First-principles data

formula  space group  theory  frequency of the lowest Γ-point optical mode (negative values denote imaginary frequencies) [1/cm]
TaNb$_2$As  I$\bar{4}$  GGA-PBEsol  69.82